CsLuS₂ (No. 166); r2SCAN50; theoretical band-gap energy 5.5 eV